First-principles data

formula	symmetry	case	method	remark	result
pristine Ru(0001)	-	reaction [C7H5O]* + Ru(tmm)(CO)3 → [C7H5O]Ru(tmm)(CO)2* + CO (Ru(tmm)(CO)3 = tricarbonyl(trimethylenemethane)ruthenium) at a full inhibitor layer of benzaldehyde (bound by benzaldehyde → C7H5O* + ½ H2; 2.5 per nm²), supercell area of 1.57 nm²	rev-vdW-DF2//r2SCAN+rVV10	not checked against measurements	ΔE_rxn (separated reactants → adsorbed products) 0.69 eV; overall reaction energy, separated reactants to separated products 0.86 eV
4H-SiC	P63mc	vacancy on Si's site, 4H polytype, quasi-cubic (k) Si site, charge +2, no free-carrier scattering, 1e20 defects/cm³, averaged over directions	HSE06 (partly with r2SCAN force constants) + T-matrix and Boltzmann transport	the same calculation in r2SCAN missed its lab check on dopants that give free carriers; the defect's scattering is probably a little low; the change in the bonds probably reaches beyond the atoms calculated; rough, as its electronic state depends on the k-points; a lower structure may have been missed; this charge state may not be the stable one	lattice thermal conductivity (LTC) at T = 200 K 211 W/(m·K); lattice thermal conductivity (LTC) at T = 400 K 109 W/(m·K); lattice thermal conductivity (LTC) at T = 600 K 79.0 W/(m·K)
the gas-phase dissociative electron attachment e⁻ + n-C3F7I → CF3CFCF2I + F⁻	-	parent molecule: heptafluoro-1-iodopropane	ωB97M-V//ωB97X-D3(BJ)	not checked against measurements	0 K thermochemical threshold energy 1.58 eV
gas-phase reaction SMe2 → SMe + Me	-	-	ωB97M-V//PBE0-D3(BJ)	not checked against measurements	BDE at 298 K 307.1 kJ/mol; reaction Gibbs energy, Δ_rG, at T = 298 K and p = 1 bar 261 kJ/mol; reaction Gibbs energy, Δ_rG, at T = 500 K and p = 1 bar 228 kJ/mol; reaction Gibbs energy, Δ_rG, at T = 700 K and p = 1 bar 196 kJ/mol
tetragonal (P42/nmc) Hf0.5Zr0.5O2 with Co on 9.38% of the cation sites and compensating vacancies on 4.69% of the O sites	-	stress-free, one quasi-random Zr15Hf14Co3O61 cell	DFT-r2SCAN	not checked against measurements; the tetragonal cell is distorted, and is tetragonal only on average	tr(ε_∞)/3 4.85
the gas-phase dissociation dmp⁻ → CH2NMe2⁻ + C2H4	-	parent molecule: 3-dimethylaminopropyl radical	ωB97M-V//ωB97X-D3(BJ)	not checked against measurements	reaction energy for dissociation at 0 K 0.96 eV
bare Ir(111) surface	-	S atom (bonded to 2 O, and to 2 Ir of the surface) of intact adsorbed SO2, at a coverage of 0.98/nm²	r2SCAN ΔSCF on r2SCAN+rVV10 geometries	not checked against measurements	ΔBE(S 2p3/2) vs. S bonded to 2 O in gas-phase SO2, after adding the work function Φ of the adsorbate-free surface -4.03 eV; initial-state S 2p3/2 binding energy shift (vs. S bound to 2 O in gaseous SO2, work function of the adsorbate-free surface added) 0.30 eV; final-state (FS) term of the S 2p3/2 CLS (ref. S bound to 2 O in SO2 gas, adsorbate-free surface WF added) -4.33 eV
amorphous Al2O3 with 7.2 OH per nm²	-	reaction O-H* + SiMe2(nOct)(NMe2) → O-SiMe2(nOct)* + HNMe2 (SiMe2(nOct)(NMe2) = (dimethylamino)dimethyl(octyl)silane), 2.22 nm² cell, gas at 10 Pa	transition-state theory on ωB97M-V//r2SCAN+rVV10	r2SCAN+rVV10 missed its lab check on sticking probabilities; a lower path may exist; crowded by its periodic images; one patch of a glass that a learned potential made; the slab has a lower form	Arrhenius parameter E_a for the rate constant from the adsorbed state at 250 °C 1.34 eV; log10 k_fwd (k_fwd in s⁻¹, adsorbed reactant) at 250 °C 0.1
defect complex of an oxygen vacancy and an added sulfur atom near the a-Al2O3/a-InGaZnO4 heterointerface	-	distance from interface 1 into the amorphous InGaZnO4: 2.4 Å	DFT-r2SCAN	one site in one model; the glass itself may hold the carrier; includes a wider rearrangement of the stack; the same calculation in HSE06 missed its lab check	thermodynamic charge-state transition energy (+2/0) measured from the valence band top of amorphous InGaZnO4 0.88 eV
aqueous [Ba(OH)2(H2O)5]	-	distorted capped trigonal prismatic, singlet	B3LYP-D4/C-PCM with no outer waters	-	O–H bond length for the most positively charged H 0.970 angstrom; zero-point energy 361.3 kJ/mol; Ba coordination number 7
clean Si(001)-2×1	-	reaction GeH4(g) → GeH3* + H* (dissociative adsorption) at neighbouring atoms of two dimers in one row (bare Ge and bare Ge), 2.36 nm² cell	r2SCAN+rVV10	a state with two lone dangling bonds may have a lower, spin-polarized form	d(Ge-Ge) of the new bond, product 2.41 angstrom; H-Ge bond length of the newly formed bond in the product 1.53 angstrom
the first transition state in the aqueous cleavage of the Si-O bond of Si(OH)3-OPO(OH)2 (a cluster model of phosphosilicate glass) by HF2⁻	-	3 further explicit waters, etchant at 1 mol/L, associative path; at this point: Si-F forms and 2 H transfers	ωB97M-V/SMD//B3LYP-D4	-	bond order (Wiberg) of the Si–O linkage to the departing fragment 0.64; q_IAO(central Si) 1.93 e; IAO charge on the leaving O -0.98 e; WBI(Si–F, forming) 0.21